the gas-phase reaction Mn(hfac)2 → Mn(hfac) + hfac, hfac: hexafluoroacetylacetonato; PBE0-D3(BJ); r(Mn-O), leaving ligand, reactant geometry: 2.030 Å; total WMBO to the leaving ligand: 0.54; Σq_Bader over the atoms of the leaving ligand, reactant state: -0.79 e; electronic bond dissociation energy without fragment relaxation: 503 kJ/mol